Computed values

## MgBe2O3 (Cc)
r2SCAN results
magnetic moment: 0.0 μB per atom

## Cu3TeS3I (R3m)
r²SCAN+rVV10 results
magnetic moment: 0.0 μB per atom

## LiVO(AsO4) (Pnma)
r²SCAN+U results
magnetic moment: 0.0 μB per atom

## tetragonal Tl3Hg2F7 (I4/mmm)
r2SCAN results
magnetic moment: 0.0 μB per atom

## orthorhombic CuNi2O3 (Cmcm)
r²SCAN+U results
magnetic moment: 0.0 μB per atom

## monoclinic CrNbVO6 (Cm)
r2SCAN results
magnetic moment: 0.4 μB per atom

## trigonal Ba2IF3 (P-3m1)
r²SCAN+rVV10 results
magnetic moment: 0.0 μB per atom

## GdTl (P4/mmm)
r2SCAN results
magnetic moment: 0.0 μB per atom

## rhombohedral Rb2BaCr2O8 (R-3m)
r2SCAN results
magnetic moment: 0.0 μB per atom

## trigonal Ba3P14 (P-3)
r²SCAN+rVV10 results
magnetic moment: 0.0 μB per atom

## hexagonal LaPt2In (P6_3/mmc)
r2SCAN results
magnetic moment: 0.0 μB per atom

## hexagonal CaLuNi8B2 (P6/mmm)
r2SCAN results
magnetic moment: 0.0 μB per atom

## trigonal AlP3O9 (aluminium metaphosphate) (P-3c1)
r²SCAN+rVV10 results
magnetic moment: 0.0 μB per atom

## trigonal BaCo2O3(CO3) (P-3)
r²SCAN+U results
magnetic moment: 0.0 μB per atom

## double perovskite strontium copper tellurate
r2SCAN results
magnetic moment: 0.0 μB per atom

## ThCr2Si2-type SrCo2P2 (I4/mmm)
r2SCAN results
remark: the magnetic order is undecided
magnetic moment: 0.2 μB per atom